DFT results

NaMgSb (space group P4/nmm, tetragonal) / HSE06 hybrid DFT / calculated minimum vertical band gap: 1.796 eV